Simulation summary

orthorhombic Al$_2$W$_2$TeO$_{12}$ (Cmm2) by r2SCAN -> magnetic moment 0.00 μB per atom